Calculated properties

Crystal & Theory & Remark & Activation enthalpy at 298 K (from separated reactants, doublet path) [kJ/mol] \\
\hline
homogeneous gas reaction SiH2I2 + H → SiH2I + HI (abstraction by H) & ωB97M-V//ωB97X-D3(BJ) & this method missed its lab check on activation energies & 22.7 \\